Within PBE, hexagonal SiNb3C2N2 in P-6m2, no. 187 is found to have a minimum optical phonon frequency ω_min at the Γ point (imaginary modes negative) of -250.6 1/cm.